Computed values

Experimentally, Cu2ZnGeTe4 (stannite, I-42m) has a density of 6.067 g/cm³ (300 K, X-ray). Cu2ZnGeTe4 (I-4) was studied in r2SCAN, where its cell length a equals 6.023 Å, its lattice parameter c equals 11.99 Å, its ρ equals 5.921 g/cc, its mean nearest-neighbour distance equals 2.579 Å and its average bond length from Te to its 4 closest atoms equals 2.605 Å.

Within r2SCAN, a neutral C-on-B antisite defect (CB) in rubidium tetracyanoborate (RbBC4N4) (I41/a) (40-atom supercell, elemental reference states) is found to have a ΔEf of 5.27 eV.

Within PET-OMAD-S (machine-learned potential), Sc4P2SeS (C2/c) is found to have a V/N of 18.2 A^3/atom.

Within LDA, SrBiO2Cl (P21/m) is found to have a CBM effective mass of 0.87 m₀.